Simulation summary

* Co2TeO3Cl2 [P2_1/m], nanosheet, 2-layer-thick film: N12 net magnetization 0.8 Bohr magnetons per atom